Simulation summary

Compound & System & Functional & Interatomic P-H distance in the activated complex (bond made by the reaction) [Å] & r(Br-H) at the TS, bond broken [Å] & Lower-bound estimate of the imaginary harmonic frequency at the transition state [cm^-1] \\
\hline
InP(100)-(2×2), ending in P dimers with one H each & etch step *PH + HBr(g) → Br (on 2 In) + *PH-H (HBr splitting its H-Br bond), cell area 1.39 nm² & r2SCAN+rVV10 & 1.80 & 1.64 & 255 \\